First-principles data

dissociative electron attachment to gas-phase CF₃CH₂ yielding CF₃CH⁻ + H, parent molecule: 2,2,2-trifluoroethyl radical | PBE0-D3(BJ)//ωB97X-D3(BJ) (remark: not checked against measurements) | thermochemical threshold energy at 0 K 2.83 eV
W in Im-3m, free-standing 1.04 nm diameter [110] nanowire, 24 atoms per repeat, 300 K, current along the wire | RPBE on rescaled r2SCAN geometries (remark: not checked against measurements) | ballistic conductance 7.87 G₀ | ballistic conductance per cross-sectional area 0.702 ×10¹⁵ S/m² | ratio to the bulk's ballistic conductance per area 0.857 | ratio to the bulk's conductivity (at the same constant relaxation time) 0.313 | share of the ballistic conductance in the majority spin channel 46 %
hydrogenated a-SiCN containing 39 atom % H (Si₃₆N₂₂C₂₈H₅₄ supercell), one Kr atom, transition state at a single cell's bottleneck: centre to nearest atom of the empty glass 1.34 Å, shortest guest–glass separation Kr···H 2.40 Å | r2SCAN+rVV10 (remark: the glass is a bond-switching model) | Bader charge of Kr 0.00 e | largest displacement of an atom of the glass 2.40 Å | strain energy of the glass 1.30 eV
a free-standing (100) film of 6 cation layers cut from monoclinic (P21/c) HfO2, with 2 × (O replaced by 2 F) on each face per 27 Å² cell | one-shot HSE06 on r2SCAN+rVV10 orbitals and geometries (remark: not checked against measurements) | surface energy (mean of both faces, relative to the crystal and free HF and H2O at 0 K) -0.8 J/m² | energy relative to the bulk monoclinic (P21/c) phase and free HF and H2O at 0 K -228.3 meV per cation | energy change from the bare film (per O replaced by 2 F, taking up HF and giving off H2O, negative if favorable) -2.235 eV | change in ionisation energy from the bare film (from the bulk band edge, mean of both faces) -0.38 eV
reaction SiOH* → OH* + Si* on Si-terminated tetragonal MoSi2(112) | harmonic transition-state theory on r2SCAN+rVV10//rev-vdW-DF2 (remark: the same calculation in rev-vdW-DF2 missed its lab check on barriers; the surface itself rearranges) | log10 of the forward rate constant in s⁻¹ (200 °C) 3.8 | log10 of the forward rate constant in s⁻¹ (300 °C) 5.3 | log10 of the forward rate constant in s⁻¹ (400 °C) 6.4
quartz (silica) in P3₂21, Sn incorporated on the Si sublattice (Sn_Si), charge -1, spin 1/2, about C1 symmetry, nucleus: Sn with 4 O at 1.98 to 2.07 Å, part of the defect and with the most spin | DD-PBE0 on HSE06 geometries (remark: a lower, rearranged state exists; the isotropic part lacks core polarization) | isotropic ¹¹⁹Sn hyperfine coupling a -14802 MHz | axial ¹¹⁹Sn hyperfine coupling b (A∥ = a + 2b) -199 MHz
neutral Na atom interacting with a neutral Cd atom in vacuum, lowest electronic state identified | scalar-relativistic r2SCAN | energy of the next electron configuration found above the lowest (1.6 Å apart) 0.07 eV | energy of the next electron configuration found above the lowest (1.8 Å apart) 0.21 eV | energy of the next electron configuration found above the lowest (2 Å apart) 0.36 eV | energy of the next electron configuration found above the lowest (2.2 Å apart) 0.52 eV | energy of the next electron configuration found above the lowest (2.4 Å apart) 0.68 eV | energy of the next electron configuration found above the lowest (2.6 Å apart) 0.84 eV
Ga-substituted Pbca Hf₀.₅Zr₀.₅O₂ (antipolar orthorhombic), Ga/(all cations) = 6.25%, compensating O vacancy site fraction = 1.56%, in-plane cell vectors of the polar phase's (001) plane scaled by -3% biaxial strain, own orientation of lowest energy, one special quasi-random Hf₁₅Zr₁₅Ga₂O₆₃ cell | r2SCAN+rVV10 (remark: not checked against measurements) | energy relative to the polar Pca21 film -73.6 meV per formula unit
initially bare InP(110), after adsorbing 6.1 HBr per nm², 1.47 nm² cell | r2SCAN+rVV10 (remark: a rebuilt layer, which a real surface needn't reach) | mean Bader charge (added H bonded to 1 P) -0.45 e | mean H-P bond length (added H bonded to 1 P) 1.411 Å
hexagonal niobium disilicide in P6₂22, Nb-on-Si antisite defect (Nb_Si) | RPBE + dilute-defect thermodynamics (remark: not checked against measurements) | effective (Arrhenius) formation energy at 300 °C (stoichiometric crystal) 3.25 eV | effective (Arrhenius) formation energy at 300 °C (0.2 at.% excess Nb) 0.00 eV | effective (Arrhenius) formation energy at 300 °C (0.2 at.% excess Si) 6.35 eV
clean α-Al₂O₃(0001) surface, O atom (in C5HF6O2; bonded to C, and to Al of the surface; one of 2 alike) of reacted hexafluoroacetylacetone (enol) (split into C5HF6O2 (on Al) and H (on O)), adsorbate coverage of 0.73 per nm² | r2SCAN ΔSCF on r2SCAN+rVV10 geometries (remark: its lab check passed, but had no case like this; other products may be lower) | initial-state part of the O 1s shift (relative to the substrate's own line) 2.93 eV
amorphous InGaZnO4, Zn atom (bonded to 5 O; 3.35 Å from the defect) at interstitial H (charge -1; as a hydroxyl; nearest metals Ga at 2.5 Å, Ga at 2.5 Å, Ga at 2.8 Å, Ga at 2.9 Å and In at 3.0 Å) | HSE06 on r2SCAN geometries (remark: such values missed their lab check; a learned potential made the glass; metals trap two of the electrons, and in HSE06 such forms are almost never as stable as charge +1; includes a lasting rearrangement of the glass) | quadrupole coupling C_Q of ⁶⁷Zn -12.7 MHz
gas-phase reaction Hf(CH3)2Cp2 → Hf(CH3)2Cp + Cp | rev-vdW-DF2//PBE0-D3(BJ) (remark: not checked against measurements) | reaction enthalpy at 298 K 417.5 kJ/mol
clean GaN(0001)-2×2 with Ga adatoms, reaction H2(g) → H* + H* (dissociative adsorption; H goes to the Ga adatom and H to the Ga rest atom) at an adatom and the nearest rest atom (bare Ga and bare Ga), 1.05 nm² cell | RPBE//r2SCAN+rVV10 (remark: r2SCAN+rVV10 missed its lab check on barriers) | activation barrier (from the adsorbed state) 0.39 eV | transition-state energy (relative to the separated reactants) 0.49 eV | reverse barrier 1.29 eV | overall barrier (largest rise from any state to a later one) 0.49 eV
Cu3Al in Pmmn, interstitial Cu, Cu-Cu dumbbell on Cu's site, oriented about ⟨10-1⟩, with the a axis shorter than b | RPBE + dilute-defect thermodynamics with r2SCAN vibrations (remark: not checked against measurements) | log10 of the equilibrium concentration per lattice site at 400 °C (stoichiometric crystal) -17.5 | log10 of the equilibrium concentration per lattice site at 400 °C (0.2 at.% excess Al) -17.6 | log10 of the equilibrium concentration per lattice site at 400 °C (0.2 at.% excess Cu) -17.5
polar Pca2₁ Hf₀.₅Zr₀.₅O₂ containing Yb on 6.25% of cation sites together with compensating O-site vacancies on 1.56% of O sites, 0 GPa, Hf₁₅Zr₁₅Yb₂O₆₃ quasirandom supercell, single configuration | r2SCAN+rVV10 (remark: not checked against measurements) | mean optical permittivity 4.82